{"formula": "Sr₂AuN", "sg": "R3m, rhombohedral", "case": "(112̄0) slab, 7.6 Å thick layer", "xc": "HSE06", "calculated min. direct gap [eV]": 0.456}
{"formula": "NiCuAl₂", "sg": "Cm, monoclinic", "case": "neutral Al vacancy defect (Vac_Al) (next to 9 Al and 3 Ni), 36-atom supercell", "xc": "r2SCAN", "DOS near EF (about ±0.4 eV) [states/eV per atom]": 0.521}
{"formula": "Be₄Si₃CN₈", "sg": "C2, monoclinic", "xc": "HSE06", "electron band mass [m0]": 0.37}
{"formula": "CaZnPH", "sg": "R-3m", "xc": "PBEsol", "ΔEf [eV/atom]": -0.73}
{"formula": "BaAg2GaGe", "case": "(100) film, about 9 Å thick (on the ordered crystal's own axes), with Zn for the outermost Ag", "xc": "PBEsol", "remark": "doubtful", "DOS near EF (about ±0.2 eV) [states/eV per atom]": 0.548}
{"formula": "hafnium indium carbide MAX phase", "sg": "P6₃/mmc, hexagonal", "case": "Ta-for-Hf substitution (Ta_Hf), 25% Ta substitution", "xc": "PBEsol", "DOS near EF (about ±0.4 eV) [states/eV per atom]": 0.316}
{"formula": "wurtzite magnesium telluride", "sg": "P6₃mc, hexagonal", "xc": "DD-RSH-CAM", "calculated maximum gap around the Fermi energy [eV]": 3.728, "calculated gap between the highest occupied and lowest unoccupied levels [eV]": 3.728, "expt.": "band gap 3.49 eV (β, wurtzite, direct)"}
{"formula": "Ni₇PtSn₈", "sg": "P3̄m1, trigonal", "xc": "HSE06", "DOS near EF (about ±0.4 eV) [states/eV per atom]": 0.342}
{"formula": "Ba₄SnP", "sg": "P4/mmm, tetragonal", "case": "(101) slab, 4.6 Å thick layer", "xc": "HSE06", "calculated energy band gap [eV]": 0.00}
{"formula": "ordered Rb₀.₅K₀.₅N₃", "sg": "I422, tetragonal", "xc": "HSEsol", "volume per atom [A^3/atom]": 17.2}
{"formula": "Sr₅Ca₂", "sg": "C2/m, monoclinic", "xc": "HSE06", "calculated energy band gap [eV]": 0.00}
{"formula": "YCuSnS₃", "sg": "Ama2, orthorhombic", "case": "Co-for-Cu substitution (Co_Cu), substitution level 1/6", "xc": "r2SCAN", "cell length a [Å]": 10.28, "b-axis lattice constant [Å]": 12.86, "unit cell dimension c [Å]": 4.014, "average nearest-neighbor distance at the 4-coordinate dopant site [Å]": 2.368, "volumetric strain based on volume per atom [%]": 0.189}